Computed values

Compound & Symmetry & Method & Remark & E_f [eV atom⁻¹] \\
\hline
rhombohedral Pb2Zn5S5Te2 & No. 160 & r²SCAN+SOC & - & -0.60 \\
monoclinic MgRuO4 & No. 13 & DFT (PBEsol) & - & -1.50 \\
tetragonal LaCuZnGe2 & No. 119 & hybrid DFT (HSE06) & doubtful: it includes the strain energy of another functional's geometry & -0.58 \\
tetragonal NaHg2GaS4 & No. 121 & DFT (r2SCAN) & - & -0.68 \\
orthorhombic Ge4SnS3Se2 & No. 44 & hybrid DFT (HSE06) & - & -0.18 \\
Mg3Zn5S8 & P3m1 & DFT (r2SCAN) & - & -1.23 \\
cubic Ta3Pd & No. 223 & hybrid DFT (HSE06) & - & -0.21 \\
tetragonal K2Na2SSe & No. 99 & DFT (r2SCAN) & - & -1.30 \\
tetragonal HfRu2As2 & No. 139 & PET-MAD-S 1.6 (machine-learned potential) & - & -0.41 \\
tetragonal Rb2AgIrCl6 & No. 87 & PET-MAD-S 1.6 (machine-learned potential) & - & -1.34 \\
ZrTaAlC & P-3m1 & WC & - & -0.63 \\
tetragonal BaZnAg3 & No. 107 & hybrid DFT (HSE06) & - & -0.18 \\
tetragonal NaAg5Po2F2 & No. 139 & DFT (r2SCAN) & - & -0.60 \\
Pb3Be2S5 & R-3m & PET-OMAD-S (machine-learned potential) & - & -0.44 \\
rhombohedral Ru2GeO & No. 160 & hybrid DFT (HSE06) & - & -0.19 \\
tetragonal Zr4RuPd & No. 123 & SevenNet-l3i5 (machine-learned potential) & doubtful: it relaxed to a cell whose proportions differ from the given one's by over 8% & -0.44 \\